formula	symmetry	system	method	density of states N(E) averaged over approximately EF ± 0.4 eV [states/eV per atom]
Ag5CuSn2	Pm	Au substituting for Ag (site 1 of 5), 1 in 20	r2SCAN	0.255
Mo3NbSe8	P-6m2, No. 187	Sc on the Nb site, 1/4 substitution	PBE+D3(BJ)	0.207